Task: estimate the HSE06 result for marcasite-type CoN2.
Answer: theoretical bandgap energy 0.00 eV